DFT-HSE06 run on c-BN, substitutional niobium impurity at the boron site finished: minimum Nb–N interatomic distance in charge state +2 = 1.83 Å, displacement of Nb from the lattice site in charge state +2 = 0.04 Å, minimum Nb–N interatomic distance in charge state +1 = 1.87 Å, displacement of Nb from the lattice site in charge state +1 = 0.03 Å, minimum Nb–N interatomic distance in charge state 0 = 1.90 Å, displacement of Nb from the lattice site in charge state 0 = 0.02 Å